[MoO3(C2H4NO2)]- in aqueous media, distorted trigonal bipyramidal, singlet, ligand bound by 1 O on N and 1 carbonyl O, protonated at amide N; ligand, in any protonation state: acetohydroxamate; ωB97M-V/SMD//B3LYP-D4 with no outer waters; Wiberg bond order from Mo to the ligand's O on N: 0.48; Wiberg bond order from Mo to the ligand's carbonyl O: 0.26; Wiberg bond order, Mo–oxo (minimum): 1.49; maximum molybdenum–oxo bond order (Wiberg): 1.51